Computed values

Calculations on the (110) surface of Nb35WN18 (space group Cm) with r2SCAN meta-GGA yield a γ_surf of 3.11 J m-2.